{"compound": "cobalt phosphoselenide", "space_group": "Pmn2₁", "method": "r2SCAN meta-GGA", "lowest zone-centre optic mode frequency (negative when imaginary) [cm⁻¹]": 160.3}